* bare Ru(0001), MoCl5 adsorbed on a full inhibitor layer of 3-hexyne (bound by hexyne → C6H9* + ½ H2; 3.2 per nm²), 1.57 nm² cell, gas at 10 Pa: transition-state theory on r2SCAN+rVV10 (remark: not checked against measurements; each molecule is taken to wait as the bound ion; the adsorbed precursor is ionized, so this holds only at about one per cell; with estimated vibrations) log10 θ_mol,eq (fractional, non-reactive) at 400 °C -1.4
* *CH₂C → *CHC + *H over W(110): rev-vdW-DF2 (remark: this method missed its lab check) transition-state energy relative to the adsorbed reactant 0.18 eV
* clean Mo(110) surface, reaction triazole → C2H3N3* (with its ring open; triazole = 1,2,4-triazole), 1.12 nm² cell, gas at 10 Pa: transition-state theory on r2SCAN+rVV10 (remark: this method missed its lab check on sticking probabilities) Ea(from adsorbed state, 250 °C) in the Arrhenius rate law 0.32 eV, log10 of the pre-exponential factor for the reaction from the adsorbed state in s⁻¹ at 250 °C 13.3, log10 of the forward rate constant from the adsorbed state (s⁻¹) at 250 °C 10.2, log10 of the rate constant of the reverse reaction in s⁻¹ at 250 °C -10.3, log10 of the probability of reaction per gas-surface collision at 250 °C 0.0
* cyclo[CCH2CH2CHCHCH2CH2CH] adsorbed on Ir(111) precovered with 5.0 O per nm², 1.61 nm² cell: optB88-vdW//rev-vdW-DF2 (remark: the same calculation in rev-vdW-DF2 missed its lab check on clean surfaces; the clean surface's cell may differ in width) coverage-induced change in adsorption energy from the clean surface (positive if weaker) 0.20 eV
* gaseous CdCl2, name: cadmium dichloride: binary-encounter-Bethe (BEB) theory on Hartree-Fock orbitals with an ωB97M-V threshold (remark: not checked against measurements) peak electron-impact TICS 10.2 Å², electron energy at the peak of the ionisation cross section 74 eV
* gaseous MoHCl3: PBE0-D3(BJ) energy of the broken-symmetry singlet relative to the triplet 36.5 kJ mol⁻¹
* sinoite (N₂OSi₂), N-on-O antisite, charge 0, spin 1/2, about Cs symmetry, nucleus: Si with 4 N at 1.70 to 1.72 Å, 1.7 Å from the atom with the most spin, mean of 2 alike: hybrid DFT (HSE06) (remark: the isotropic part lacks core polarization) isotropic hyperfine constant a(²⁹Si) 32.7 MHz, anisotropic ²⁹Si hyperfine constant b (A∥ = a + 2b) -0.94 MHz
* non-polar orthorhombic (Pbcn) HfO2 with Zr on 50% of the cation sites, with the dopants filling adjacent cation planes in turn, normal to the polar phase's c axis, stress-free, Hf16Zr16O64 cell: r2SCAN+rVV10 theoretical energy band gap (counting any defect levels) 5.1 eV
* the gas-phase ligand exchange Ru(EtCp)(dmpd) + Al(CH3)3 → Ru(dmpd)(CH3) + Al(EtCp)(CH3)2, dmpd: 2,4-dimethylpentadienyl: ωB97X-D3(BJ) entropy change at 298 K and 1 bar from the separated reactants to the singlet activated complex of step 1 of 2 -205.1 J/(mol K), ZPE correction to the TS enthalpy relative to the isolated reactants (singlet surface, step 1 of 2) 3.8 kJ mol⁻¹
* gaseous RuH(CO), name: carbonylhydridoruthenium: B2GP-PLYP-D3(BJ)//ωB97X-D3(BJ) (remark: not checked against measurements) vertical ionization energy 8.26 eV, adiabatic ionisation energy 8.15 eV, EA (vertical) 0.70 eV
* (100)-oriented orthorhombic Hf₀.₅Zr₀.₅O₂ on amorphous SiO₂, O atom (bonded to 1 Zr at 1.89 Å and 1 Hf at 1.94 Å with an angle of 124°; 5.1 Å from the defect's centre; 0.1 Å into the orthorhombic Hf0.5Zr0.5O2 from the interface) at an O vacancy (charge 0; 0.7 Å into the amorphous SiO2 from the interface) in a stack: PBEsol ΔSCF on HSE06 geometries (remark: atoms' shifts narrowly missed their lab check; one small model of the interface; the alloy is an ordered stand-in; atoms move off their sites) ΔEB^final(O 1s), screening term only, vs. the same atom without the defect -0.55 eV
* AlHI adsorbed on Cu(111): RPBE//rev-vdW-DF2 (remark: the same calculation in rev-vdW-DF2 missed its lab check; an adsorbate has partly split) formation energy with respect to solid Al and gas-phase HI -1.15 eV
* O vacancy in the vicinity of the a-InGaZnO₄/a-Al₂O₃ interface, 4.2 Å into the amorphous Al2O3 from interface 2, at a site bonded to 3 Al: TASK (remark: one site in one model; one charge is only metastable; the glass itself may hold the carrier; not converged with the cell's size; the same calculation in HSE06 missed its lab check) trap energy ET − EV for the +1/0 transition, with respect to the a-InGaZnO₄ valence band 3.10 eV
* corundum (Al₂O₃), interstitial Al, charge -2, spin 1/2, about C3 symmetry, nucleus: Al with 3 O at 1.81 Å and 1 Al at 2.25 Å, 4.67 Å from the atom with the most spin: DD-PBE0 on HSE06 geometries (remark: the state is in doubt; the isotropic part lacks core polarization) isotropic component of the aluminum-27 hyperfine interaction 12.9 MHz, ²⁷Al anisotropic hyperfine constant b (A∥ = a + 2b) 1.09 MHz
* (111)-oriented rock-salt MgO/CaO superlattice, 1 and 1 cation planes in turn, stress-free, space group R-3m: DFT-PBEsol (remark: not checked against measurements) lowest Γ-point optical phonon frequency (16-atom cell, no LO-TO splitting) 176 cm⁻¹, highest Γ-point optical phonon frequency (16-atom cell, without LO-TO splitting) 512 cm⁻¹
* AlN(0001), with three F for every four top Al atoms, etch step *AlF + *N + HF(g) + H2O(g) → *AlF-F + *N-H + H2O(g) (HF splitting its H-F bond over AlF and N, with H2O as the proton's relay), at a site with one N that starts bonded to Al at 1.91, Al at 1.93, Al at 1.94 and Al at 1.95 Å, 1.00 nm² cell: RPBE//r2SCAN+rVV10 (remark: not checked against measurements; a higher saddle may lie on the way; a lower path may exist; other bonds change too; the polar slab has an unscreened field; the product isn't quite the equation's; the saddle covers only a later part of the step; the saddle covers only part of the step) activation energy of the reverse reaction starting from the adsorbed products 1.69 eV
* one Cl atom filling a single Si vacancy in the top atomic layer of the Si-terminated (101̄2) facet of NbSi₂, Cl relaxes off the site: RPBE on rescaled rev-vdW-DF2 geometries (remark: the same calculation in rev-vdW-DF2 missed its lab check on pure metals) E_sub (Cl from HCl(g) − ½H₂(g), Si to Si(s)) -0.58 eV, impurity segregation energy, E(this site) − E(same site type 4.1 Å deep) -4.02 eV
* gas-phase reaction GeH3Ph → GeH3 + Ph: a collision-limit estimate on PBE0-D3(BJ) (remark: not checked against measurements) log10 of the upper-bound first-order rate constant (s⁻¹) in the high-pressure limit at 200 °C -21.0, log10 of the upper-bound first-order rate constant (s⁻¹) in the high-pressure limit at 300 °C -14.2, log10 of the upper-bound first-order rate constant (s⁻¹) in the high-pressure limit at 400 °C -9.4
* gas-phase reaction between MoO₂F₂ and H₂O yielding the addition product MoO(OH)₂F₂: transition-state theory with Eckart tunneling on PBE0-D3(BJ)//ωB97X-D3(BJ) (remark: not checked against measurements; may be far slower at low pressure) log10(k∞/cm³ molecule⁻¹ s⁻¹) at 100 °C -20.8, log10(k∞/cm³ molecule⁻¹ s⁻¹) at 200 °C -19.4, log10(k∞/cm³ molecule⁻¹ s⁻¹) at 300 °C -18.4, log10(k∞/cm³ molecule⁻¹ s⁻¹) at 400 °C -17.7
* an isolated pair of neutral Na and Se atoms, lowest electronic state found, positive if the Se end is positive: scalar-relativistic r2SCAN permanent dipole moment (PDM) at R = 1.1 Å -1.85 D, permanent dipole moment (PDM) at R = 1.2 Å -2.35 D, permanent dipole moment (PDM) at R = 1.3 Å -3.12 D, permanent dipole moment (PDM) at R = 1.4 Å -4.07 D, permanent dipole moment (PDM) at R = 1.5 Å -4.95 D, permanent dipole moment (PDM) at R = 1.6 Å -5.54 D
* acid dissociation [Ni(OH)(H₂O)₅]⁺ ⇌ [Ni(OH)₂(H₂O)₄] + H⁺ in water: ωB97M-V/SMD//B3LYP-D4 with 12 explicit outer waters (remark: this method missed its lab check; the method's mean absolute error on like measurements is 1.6 log units) pK_a at 25 °C 10.7, standard reaction free energy ΔG° at 25 °C 61.2 kJ mol⁻¹
* surface-fluorinated bixbyite In₂O₃(111) (F coverage: 3.4 atoms/nm²), reaction In(HCOO)3* → In vacancy + In(HCOO)3(g) at a top In atom (originally bonded to 3 O and 3 F), 1.78 nm² cell: ωB97M-V//r2SCAN+rVV10 (remark: not checked against measurements; a state may be metastable) etch product desorption energy 5.47 eV
* wurtzite AlN(0001) film sandwiched between C-terminated TiC(111) electrodes under short-circuit conditions, 8 cation planes thick, rock-salt TiC strained to fit the film, abrupt single-domain model: PBEsol on r2SCAN+rVV10 geometries (remark: the same calculation in r2SCAN+rVV10 missed its lab check; includes any change in the interface's bonding) Φn(P away from electrode) − Φn(P toward electrode) -2.42 eV
* Ge(100)-(2×1), with one F on each dimer atom, etch step (*Ge)2(*GeF)GeF + HF(g) → (*Ge)(*GeF)GeF2 + *GeH (HF breaking the Ge-Ge back bond), 1.28 nm² cell: transition-state theory on rev-vdW-DF2//r2SCAN+rVV10 (remark: r2SCAN+rVV10 missed its lab check on barriers) log10(r/s⁻¹) for barrier crossing per vacant site from the gas at 1 Torr and 25 °C -14.5, log10(r/s⁻¹) for barrier crossing per vacant site from the gas at 1 Torr and 250 °C -7.0, log10(r/s⁻¹) for barrier crossing per vacant site from the gas at 1 Torr and 600 °C -2.9, decadic logarithm of the barrier-crossing rate constant in s⁻¹ from the adsorbed state at 25 °C -12.5, decadic logarithm of the barrier-crossing rate constant in s⁻¹ from the adsorbed state at 250 °C -1.8, decadic logarithm of the barrier-crossing rate constant in s⁻¹ from the adsorbed state at 600 °C 3.9
* zinc-blende GeSi [No. 216], P dopant on a Si site complexed with interstitial F, an ordered alloy, charge 0, atom: P with 4 Ge at 2.37 to 2.45 Å and 1 F at 2.57 Å, part of the defect: PBEsol ΔSCF on r2SCAN geometries (remark: such values missed their lab check, which had only other elements; one k-point can split like atoms by about 0.3 eV) P 2p core-level binding energy shift relative to substitutional P on the Ge site in charge state +1 -0.60 eV
* a-InGaZnO (In:Ga:Zn = 5:1:6) with one O atom replaced by N, at an O site originally bonded to Zn at 1.99 Å, In at 2.05 Å, Zn at 2.12 Å, In at 2.31 Å, Fermi level at the conduction band minimum, against ½N2 and ½O2: hybrid DFT (HSE06) (remark: a learned potential made the glass; not checked against measurements, and a related check on crystals missed; a single hole may be bound too weakly; one site in one model) energy required to form the defect in charge state 0 4.37 eV
* underdense amorphous InGaZnO₄ of density 5.53 g/cm³, O atom (of a hydroxyl; neighbours Ga at 2.05 Å (which has 4 O), In at 2.30 Å (6 O), In at 2.39 Å (5 O); H at 0.987 Å; 0.99 Å from the defect) at an O vacancy holding two H (charge +2; as one H on metal and a hydroxyl; the missing O was bonded to 2 In, 1 Ga and 1 Zn; nearest metals Ga at 1.7 Å, Zn at 2.0 Å, In at 2.6 Å, In at 2.9 Å and Ga at 3.1 Å): DFT (r2SCAN) (remark: such values missed their lab check; a learned potential made the glass) electric quadrupole coupling constant C_Q of the O-17 nucleus -5.45 MHz, EFG asymmetry parameter η 0.30
* free-standing (100) slab of monoclinic (P21/c) ZrO₂ with 5 cation layers, bare: HSE06 on r2SCAN+rVV10 geometries (remark: not checked against measurements) γ_surf (mean of both faces) 1.8 J m-2, ΔE_tot w.r.t. the bulk P21/c phase 639.3 meV per cation, absolute value of the vacuum-level discontinuity across the film 0.30 eV
* cubic Au [No. 225], freestanding NW (wire axis ∥ [110], D = 0.48 nm), 3 atoms per repeat, 300 K, current along the wire: DFT (r2SCAN) (remark: not checked against measurements) ballistic conductance for a Fermi level shift of -0.2 eV 2.94 G₀, ballistic conductance for a Fermi level shift of -0.1 eV 2.99 G₀, ballistic conductance for a Fermi level shift of +0.1 eV 3.00 G₀, ballistic conductance for a Fermi level shift of +0.2 eV 3.02 G₀
* β-Si3N4 [P63/m], S on N's site, in its lowest form at each charge: hybrid DFT (HSE06) (remark: a doubtful state; not checked against measurements) trace of the relaxation volume tensor for q = -1, EF at the VBM 9.9 Å³, relaxation volume for q = -1, EF at the CBM 7.7 Å³, change in formation energy per unit tensile biaxial strain in the (001) plane for charge state -1 with the Fermi level at the valence band maximum -372 meV/%, minimum ∂E_form/∂ε over orientations, uniaxial tension along [100] with lateral relaxation, charge state -1, Fermi level at Ev -175 meV/%, formation energy change per unit tensile strain under [100] uniaxial stress, highest value over orientations, q = -1, EF at the valence band maximum -50 meV/%
* interstitial O in amorphous In-Zn-O with an In/Zn atomic ratio of 5/1, at a site where it rests at charge 0 as a peroxide ion, with O bonded to In at 2.13 Å, In at 2.21 Å, and O bonded to In at 2.14 Å, In at 2.33 Å, In at 2.63 Å, Fermi level at the conduction band minimum, against ½O2: DD-PBE0 (remark: a learned potential made the glass; not checked against measurements, and a related check on crystals missed; one site in one model) energy required to form the defect in charge state 0 0.93 eV, energy required to form the defect in charge state -2 -0.37 eV
* the Σ21 (541)[-111] symmetric tilt grain boundary in bcc Ta: DFT (r2SCAN) (remark: not checked against measurements; may depend on the cell's size) work of separation (W_sep) 4.33 J m-2